Pt₂V₂Se₇Te in #156 (no spin) was studied in HSE06+D3(BJ) (remark: doubtful: it includes the strain energy of another functional's geometry), where its energy difference E − E_FM (reference initialized as FM) equals 714.0 meV per V atom.

Within B1WC, VCdF₆ in #225 (spins alternating (111) planes) (remark: doubtful: it includes the strain energy of another functional's geometry) is found to have an energy difference E − E_FM (reference initialized as FM) of 29.07 meV per V atom.

NbVSr₂O₆ in #12 (spins alternating (001) planes) was studied in PBEsol (remark: doubtful), where its energy difference E − E_FM (reference initialized as FM) equals -61.38 meV per V atom.

Within LDA+U, VSrF₆ in #166 (no spin) (remark: doubtful: it includes the strain energy of another functional's geometry) is found to have an energy difference E − E_FM (reference initialized as FM) of 849.9 meV per V atom.

La5V2O12 in C2/m (no spin) was studied in mBEEF (remark: doubtful: it includes the strain energy of another functional's geometry), where its energy difference E − E_FM (reference initialized as FM) equals 164.3 meV per V atom.

Within LDA, Pt₂VSSe₅ in #156 (no spin) (remark: doubtful: it includes the strain energy of another functional's geometry) is found to have an energy difference E − E_FM (reference initialized as FM) of 101.4 meV per V atom.

Bi₅V₂O₁₂ in #12 (no spin) was studied in r2SCAN, where its energy difference E − E_FM (reference initialized as FM) equals 123.8 meV per V atom.

Within optB86b-vdW, PtVNb₂ in #131 (no spin) (remark: doubtful: it includes the strain energy of another functional's geometry) is found to have an energy difference E − E_FM (reference initialized as FM) of 0.91 meV per V atom.